Computed values

rev-vdW-DF2 gives the reaction CC(C)O* → CCO* + C* on Ru(10-15) a C-C distance in the transition state (breaking bond) of 2.08 Å, a magnitude of the transition state's imaginary frequency (rigid slab) of 432 cm-1, a net Bader charge on the adsorbate in the transition state of -1.43 e and a zero-point correction to the forward barrier of -0.06 eV.

rev-vdW-DF2 gives the CHCHCCHC* fragmentation step giving CHCCHC* + CH* on an Co(0001) slab a C-C distance in the transition state (breaking bond) of 1.97 Å, a magnitude of the transition state's imaginary frequency (rigid slab) of 199 cm-1, a net Bader charge on the adsorbate in the transition state of -1.47 e and a zero-point correction to the forward barrier of -0.08 eV.

rev-vdW-DF2 predicts that the reaction CH2CHCH2* → CH2CH* + CH2* on Si-terminated NiSi2(111) has a C-C distance in the transition state (breaking bond) of 2.54 Å, a magnitude of the transition state's imaginary frequency (rigid slab) of 266 cm-1, a net Bader charge on the adsorbate in the transition state of -1.98 e and a zero-point correction to the forward barrier of -0.13 eV.

rev-vdW-DF2 predicts that the fragmentation of surface-bound C₂H₅ into surface-bound CH₃ and CH₂ on the silicon-terminated (101̄1) face of MoSi₂ in its hexagonal form has a C-C distance in the transition state (breaking bond) of 2.19 Å, a magnitude of the transition state's imaginary frequency (rigid slab) of 529 cm-1, a net Bader charge on the adsorbate in the transition state of -0.92 e and a zero-point correction to the forward barrier of -0.12 eV.

rev-vdW-DF2 predicts that the CCH₂CH₂CCCHCHC* fragmentation step giving CCH₂CH₂C* + CCHCHC* on an Ir(111) slab has a C-C distance in the transition state (breaking bond) of 1.94 Å, a magnitude of the transition state's imaginary frequency (rigid slab) of 584 cm-1, a net Bader charge on the adsorbate in the transition state of -0.97 e and a zero-point correction to the forward barrier of -0.10 eV.

rev-vdW-DF2 gives the reaction CH2CCCCH2* → CH2CC* + CH2C* on Ru/Si-terminated CsCl-type RuSi(110) a C-C distance in the transition state (breaking bond) of 1.82 Å, a magnitude of the transition state's imaginary frequency (rigid slab) of 450 cm-1, a net Bader charge on the adsorbate in the transition state of -1.83 e and a zero-point correction to the forward barrier of -0.06 eV.

rev-vdW-DF2 gives the elementary step CCCCC* → CCC* + C2* on NiSi(111) with mixed Ni/Si termination a C-C distance in the transition state (breaking bond) of 2.01 Å, a magnitude of the transition state's imaginary frequency (rigid slab) of 286 cm-1, a net Bader charge on the adsorbate in the transition state of -4.21 e and a zero-point correction to the forward barrier of -0.07 eV.

rev-vdW-DF2 gives the reaction CH3C(CH2)(CH3)N* → CH3C(CH3)N* + CH2* on Mo(111) a C-C distance in the transition state (breaking bond) of 1.99 Å, a magnitude of the transition state's imaginary frequency (rigid slab) of 373 cm-1, a net Bader charge on the adsorbate in the transition state of -1.44 e and a zero-point correction to the forward barrier of -0.05 eV.

rev-vdW-DF2 gives the reaction CCHCCHCHCHCO* → CHCHCHCCHC* + CO* on Rh(111) a C-C distance in the transition state (breaking bond) of 1.81 Å, a magnitude of the transition state's imaginary frequency (rigid slab) of 416 cm-1, a net Bader charge on the adsorbate in the transition state of -0.75 e and a zero-point correction to the forward barrier of -0.09 eV.

rev-vdW-DF2 gives CH₂C(C)CH₂* → CH₂CC* + CH₂* on Al-terminated θ-CuAl₂(001) a C-C distance in the transition state (breaking bond) of 2.22 Å, a magnitude of the transition state's imaginary frequency (rigid slab) of 346 cm-1, a net Bader charge on the adsorbate in the transition state of -3.20 e and a zero-point correction to the forward barrier of -0.11 eV.

rev-vdW-DF2 predicts that CH₃C* dissociation into CH₃* and C* on the Si-terminated NbSi₂(101̄2) surface (remark: the surface itself rearranges) has a C-C distance in the transition state (breaking bond) of 2.08 Å, a magnitude of the transition state's imaginary frequency (rigid slab) of 481 cm-1, a net Bader charge on the adsorbate in the transition state of -1.58 e and a zero-point correction to the forward barrier of -0.10 eV.

rev-vdW-DF2 predicts that the reaction CCCC* → 2 C2* on Si-terminated C54-TiSi2(111) (remark: the surface itself rearranges) has a C-C distance in the transition state (breaking bond) of 2.18 Å, a magnitude of the transition state's imaginary frequency (rigid slab) of 262 cm-1, a net Bader charge on the adsorbate in the transition state of -4.50 e and a zero-point correction to the forward barrier of -0.07 eV.

rev-vdW-DF2 gives the elementary step CH₃CH* → CH₃* + CH* on IrAl(110) with mixed Al/Ir termination a C-C distance in the transition state (breaking bond) of 2.21 Å, a magnitude of the transition state's imaginary frequency (rigid slab) of 327 cm-1, a net Bader charge on the adsorbate in the transition state of -0.90 e and a zero-point correction to the forward barrier of -0.08 eV.

rev-vdW-DF2 gives the elementary step CHCC* → CH* + C2* on CoAl(110) with mixed Al/Co termination (remark: the barrier may be too low, as DFT didn't follow the whole path) a C-C distance in the transition state (breaking bond) of 1.98 Å, a magnitude of the transition state's imaginary frequency (rigid slab) of 294 cm-1, a net Bader charge on the adsorbate in the transition state of -2.23 e and a zero-point correction to the forward barrier of -0.05 eV.

rev-vdW-DF2 gives the reaction cyclo[CCCHCHCH]* → CHCHCHCC* on Al-terminated RuAl(100) precovered with 5.6 Cl per nm² (lateral cell area: 1.07 nm²) (remark: the search may have missed a lower arrangement of the layer) a C-C distance in the transition state (breaking bond) of 2.43 Å, a magnitude of the transition state's imaginary frequency (rigid slab) of 228 cm-1, a net Bader charge on the adsorbate in the transition state of -2.28 e and a zero-point correction to the forward barrier of -0.09 eV.

rev-vdW-DF2 gives the elementary step CH₂CH* → CH₂* + CH* on Al₃Sc(111) with mixed Al/Sc termination a C-C distance in the transition state (breaking bond) of 2.20 Å, a magnitude of the transition state's imaginary frequency (rigid slab) of 479 cm-1, a net Bader charge on the adsorbate in the transition state of -2.51 e and a zero-point correction to the forward barrier of -0.08 eV.